DFT results

At the r²SCAN ΔSCF on r²SCAN+rVV10 geometries level, a surface Hf atom (bonded to 5 O, and to 2 F of the adsorbate; 1.2 Å below the adsorbate-free surface's top heavy atom) beside reacted WF6 (split into F5OW (with O from the slab, on Hf) and F (on Hf)) on bare, unpassivated (001) surface of the monoclinic polymorph of HfO$_2$ (adsorption density 0.95 nm⁻²) (remark: its lab check passed, but had no case like this; the surface is metastable, as it has a lower form; its calibration, in a metal, may not carry over; other products may be lower; less sure for a transition metal in a compound) shows a Hf 4f7/2 binding energy (referenced to the vacuum level of the adsorbate-free surface, calibrated to one measured line) of 22.60 eV.